Calculated properties

gaseous CH2ClCH2Cl⁻, doublet, in loosely held pieces, anion of: 1,2-dichloroethane by ωB97X-D3(BJ) → shortest C–Cl distance 1.904 angstrom, shortest C–H distance 1.084 angstrom, R_C–C 1.451 angstrom